Calculated properties

compound	symmetry	method	remark	formation enthalpy [eV per atom]
trigonal hafnium zirconium tin telluride HfZrSnTe6	P312	r2SCAN+D3(BJ)	-	-0.7
tetragonal barium copper tin germanide BaCuSnGe2	I4mm	PBEsol	-	-0.4
NbCo3S4	P-43m	SCAN	not the ground state; doubtful: it includes the strain energy of another functional's geometry	-0.6
orthorhombic In3SbP2As2	Amm2	AM05	doubtful: it includes the strain energy of another functional's geometry	0.0
trigonal Al3As2Sb	P3m1	r2SCAN	-	-0.5
tetragonal Rb2TeF4Br2	I4/mmm	PBEsol+D3(BJ)	doubtful: it includes the strain energy of another functional's geometry	-2.1
GaIn4BAs6	Cm	PBEsol	-	0.0
Mo2NiGa	F-43m	r2SCAN+rVV10	-	0.1